First-principles data

Calculations on Pb4SnS4Te (11-20) (R3m) (8.5 Å film) with LDA yield an ionization energy of 4.58 eV.

Calculations on ScPtAg (P4/nmm) with rev-vdW-DF2 (remark: doubtful: it includes the strain energy of another functional's geometry) yield a formation energy per atom of -0.73 eV/atom.